First-principles data

Crystal; Symmetry; System; Method; Remark; Result
conversion of surface-bound Al(CH3)3Cl and MoCl4 into surface-bound Al(CH3)2Cl and Mo(CH3)Cl4 on Mo(321); -; -; rev-vdW-DF2; "this method missed its lab check; the barrier may be far too high, as the path may not begin at the reactant's lowest pose; only an estimate, as no saddle converged; further bonds break past the saddle"; transition-state energy relative to the separately adsorbed reactants 1.35 eV
the gas-phase abstraction SiF4 + H → SiF3 + HF; -; -; transition-state theory with Eckart tunneling on ωB97M-V//ωB97X-D3(BJ); -; "log10 of the bimolecular rate constant in cm³/(molecule·s) at 100 °C (high-pressure limit) -35.3; log10 of the bimolecular rate constant in cm³/(molecule·s) at 200 °C (high-pressure limit) -29.9; log10 of the bimolecular rate constant in cm³/(molecule·s) at 300 °C (high-pressure limit) -26.3; log10 of the bimolecular rate constant in cm³/(molecule·s) at 400 °C (high-pressure limit) -23.8"
the aqueous cleavage of the Si-Si bond of Si(SiH3)2(OH)-SiH3 (a cluster model of silicon) by HF; -; 2 further explicit waters, etchant at 1 mol/L, associative path; r2SCAN-D4/SMD//B3LYP-D4; "this method missed its lab check; the change with temperature is unreliable"; log10(k_Eyring/s⁻¹) per bond at 80 °C with 1 mol/L etchant -3.8
surface reaction Ta(NH)I(a) → Ta(NH)(a) + I(a) on the N termination of ε-TaN(10-11); -; -; optB88-vdW//rev-vdW-DF2; the same calculation in rev-vdW-DF2 missed its lab check; activation energy from the adsorbed reactant 0.23 eV
two-atom system of uncharged Se and Hg in free space; -; lowest electronic state found, head-on collision, by centre-of-mass energy; scalar-relativistic MP2; not checked against measurements; "distance of closest approach at 1000 eV 0.698 angstrom; distance of closest approach at 3000 eV 0.511 angstrom"
fragmentation pathway [SiHFBr2]⁺ → SiHFBr + [Br]⁺ (gas phase); -; -; ωB97M-V//ωB97X-D3(BJ); not checked against measurements; fragmentation energy at 0 K 5.18 eV
amorphous Ga2O3; -; "O vacancy holding one H (charge 0; as H on metal; the missing O was bonded to 3 Ga; nearest metals Ga at 1.2 Å, Ga at 1.8 Å, Ga at 2.5 Å, Ga at 3.1 Å and Ga at 3.2 Å)"; HSE06 hybrid DFT; "not checked against measurements; a learned potential made the glass"; ΔE vs. the mean of the q+1 and q−1 charge states (state q never stable if ΔE > 0) 0.51 eV
amorphous Al2O3 surface with an OH density of 7.2 nm⁻²; -; "reaction [C6H5N]H* + Mo(NtBu)2(NMe2)2 → [C6H5N]Mo(NtBu)2(NMe2)* + HNMe2 (Mo(NtBu)2(NMe2)2 = bis(tert-butylimido)bis(dimethylamido)molybdenum) at a full inhibitor layer of aniline (bound by aniline + OH* → C6H6N* + H2O; 4.5 per nm²), less one molecule per cell,, 1.11 nm² cell, gas at 10 Pa"; transition-state theory on HSE06-D3(BJ)//r2SCAN+rVV10; "not checked against measurements; crowded by its periodic images; one patch of a glass that a learned potential made; the slab has a lower form; with estimated vibrations"; "Arrhenius parameter Ea for the rate constant from the adsorbed state at 250 °C 2.78 eV; log10 of the rate constant from the adsorbed state in s⁻¹ at 250 °C -16.6"
Cl_S defect in a free-standing 1T-HfS2 monolayer; -; -; rev-vdW-DF2; "depends on the cell's size; not checked against measurements"; ΔHf of the neutral defect from Cl2 gas and α-S -0.35 eV
cleavage of the NbCl4–NCO bond in gas-phase NbCl4(NCO); -; -; PBE0-D3(BJ)//ωB97X-D3(BJ); not checked against measurements; bond dissociation energy D_0 3.17 eV
brookite TiO2(100) (Pbca, free-standing slab, 6 cation layers); -; indexed on a 9.2 × 5.4 × 5.1 Å cell, in-plane lattice relaxed, with areas as cut, bare; r2SCAN+rVV10; not checked against measurements; "mean effective coordination number CN_eff for cation plane 1 from the top surface and its counterpart from the bottom surface 4.3; mean effective coordination number CN_eff for cation plane 2 from the top surface and its counterpart from the bottom surface 5.9; mean effective coordination number CN_eff for cation plane 3 from the top surface and its counterpart from the bottom surface 5.8"
H-capped GaP(001)-2×2; -; "reaction SiH4(g) + H* → SiH3* + H2(g) (exchange with a surface group; the molecule's H atom bonds to the surface group's H atom, and the rest of the molecule stays on the surface) at a surface P atom, one H on each dimer, 1.18 nm² cell"; r2SCAN+rVV10; -; "difference in zero-point energy between the transition state and the adsorbed state -0.07 eV; zero-point energy correction to the transition-state energy relative to the separated reactants -0.03 eV; zero-point correction to E_ads before reaction 0.04 eV; difference in zero-point energy between the separated products and the separated reactants (products minus reactants) -0.12 eV"
gas-phase reaction SeCl(NHMe) → SeCl + NHMe; -; -; PBE0-D3(BJ); not checked against measurements; "bond dissociation enthalpy at 298 K 242.9 kJ mol⁻¹; reaction entropy ΔSr (298 K, 1 bar) 156 J/(mol K)"
amorphous SiO2 surface with an OH density of 4.1 nm⁻²; -; "reaction Ru(chd)(CO)3 → Ru(chd)(CO)2* + CO (Ru(chd)(CO)3 = tricarbonyl(1,3-cyclohexadiene)ruthenium) at a full inhibitor layer of bis(dimethylamino)dimethylsilane (bound by SiMe2(NMe2)2 + H* → SiC4H12N* + C2H7N; 2.1 per nm²), less one molecule per cell,, 1.45 nm² cell, gas at 10 Pa"; transition-state theory on HSE06-D3(BJ)//r2SCAN+rVV10; "not checked against measurements; one patch of a glass that a learned potential made; the reference layer relaxed to a lower form; the slab has a lower form; with estimated vibrations"; "log10(net TOF / s⁻¹) at 150 °C, without competing reactions -10.7; log10(net TOF / s⁻¹) at 250 °C, without competing reactions -8.7; log10(net TOF / s⁻¹) at 350 °C, without competing reactions -7.3"
(-111) facet of monoclinic HfO2 hydroxylated to 2.3 terminal and 2.3 bridging OH sites per nm²; -; band of the O-H stretch of hydrogen-bonded OH bonded to two Hf (2 modes per cell) at the reacting site before the step O-H* + SiMe3(NMe2) → O-SiMe3* + HNMe2, 1.3 nm² cell; DFT (PBEsol); -; avg. bond length (stretching bonds) 1.030 angstrom
TiN; Fm-3m; Fe_Ti center, rich limits set by the pure elements or spontaneous vacancies, ignoring other compounds; optB86b-vdW on r2SCAN geometries; not checked against measurements; "Fe impurity formation energy in the Ti-rich limit, referenced to bulk Fe 2.98 eV; Fe impurity formation energy in the N-rich limit, referenced to bulk Fe 0.46 eV"
amorphous 2:1:1 indium-gallium-zinc oxide; -; "In atom (neighbours O at 2.07, 2.11, 2.15 and 2.22 Å; nearest metal In at 3.12 Å; 2.15 Å from the defect) with the most spin in its sphere at an O vacancy (charge +1; the missing O was bonded to 2 In and 2 Zn; nearest metals In at 2.1 Å, Zn at 2.2 Å, In at 2.3 Å, Zn at 2.5 Å and Zn at 3.5 Å)"; LAK on r2SCAN geometries; "a learned potential made the glass; it may ionize in a larger cell; this form is never the stable one in HSE06"; "s-channel spin population in the atom's projector augmented-wave sphere 0.058 electrons; p-orbital spin population in the atom's PAW sphere 0.038 electrons; l = 2 spin population in the atom's PAW augmentation sphere 0.009 electrons"
CHNH(ads) → HCN(ads) + H(ads) on TiSi(210) (Si termination, b < c < a setting); -; -; RPBE//rev-vdW-DF2; -; activation energy from the adsorbed reactant 1.35 eV
InGaZnO4 (amorphous, low density, 5.53 g/cm³); -; "O atom (neighbours Ga at 1.82 Å (which has 3 O), Ga at 1.88 Å (3 O), Zn at 2.01 Å (4 O); 2.4 Å from the defect) at an O vacancy holding one H (charge 0; as H on metal; the missing O was bonded to 1 In and 2 Ga; nearest metals Ga at 1.6 Å, In at 2.1 Å, Ga at 2.4 Å, In at 3.5 Å and Zn at 3.5 Å)"; r2SCAN meta-GGA; "a learned potential made the glass; this form is never the stable one in HSE06"; "s-channel spin population in the atom's projector augmented-wave sphere 0.005 electrons; p-orbital spin population in the atom's PAW sphere 0.056 electrons"
beta-Si3N4; -; Si_N center, charge +1, C3 symmetry, atom: the defect's Si, with 1 N and 3 Si as neighbours; r2SCAN meta-GGA; -; "largest wavenumber from the one-atom partial Hessian (rest of the lattice frozen) 555 cm⁻¹; ν̃_E (intermediate-stiffness axis, all other atoms fixed) 555 cm⁻¹; lowest principal Einstein frequency of the atom with the rest of the lattice held fixed 364 cm⁻¹"
LaPt5; P6/mmm; r2SCAN structure; PBEsol + Boltzmann transport with a constant relaxation time; "the same calculation in r2SCAN missed its lab check on Hall coefficients for a constant mean free path; so anisotropic that a polycrystal's value can lie far from the mean"; "ordinary RH at 295 K (H ∥ a, low-field limit, negative if electron-like) 0.607 ×10⁻¹⁰ m³/C; normal Hall coefficient at 295 K in a weak magnetic field parallel to c (negative for n-type conduction) 2.97 ×10⁻¹⁰ m³/C; ordinary Hall coefficient R0 in the weak-field limit at 295 K, averaged over directions (negative for electron-like carriers) 1.39 ×10⁻¹⁰ m³/C"
gaseous AlH3(NEtMe2)⁺; -; doublet, cation of: (ethyldimethylamine)trihydridoaluminium (DMEAA); ωB97X-D3(BJ); -; "center-to-ligand d_min(Al–H) 1.556 angstrom; maximum centre-to-ligand Al–H distance 1.683 angstrom; internuclear separation R(Al–N) 1.936 angstrom; smallest ∠(H–Al–H) 54 deg; maximum H–Al–H valence angle 130 deg; smallest H–Al–N bond angle 106 deg"
H at an interstitial site in amorphous In-Ga-Zn oxide (In:Ga:Zn = 4:1:1 at. ratio); -; charge +1, as a hydroxyl whose O is bonded to Zn at 1.99 Å, In at 2.11 Å, with the next O 1.64 Å from H; r2SCAN meta-GGA; "a learned potential made the glass; this method's wavenumbers just missed their lab check"; "harmonic vibrational frequency of the O-H stretch 2930 cm⁻¹; d(O–H) 1.004 angstrom; net charge on H by Bader partitioning 0.63 e"
the reaction TaHI4* + H* → TaI4* + H2* on Al-terminated Al3Ta(110); -; -; r2SCAN+rVV10//rev-vdW-DF2; this method puts whole depositions too far uphill; reaction energy with each species adsorbed separately 0.06 eV